Calculated properties

AgNa₇O₄ [R3̄m] by PBEsol -> average volume per atom 20.2 Å3/atom
ScYLu2O6 [R32], at 6 GPa by MACE-MPA-0 (machine-learned potential) -> average volume per atom 13.2 Å3/atom